Calculated properties

Formula; Theory; Remark; Bond dissociation energy at 0 K [eV]
vapor-phase elimination of atomic H from AlH2(NH3) to give AlH(NH3); PBE0-D3(BJ)//ωB97X-D3(BJ); not checked against measurements; 2.53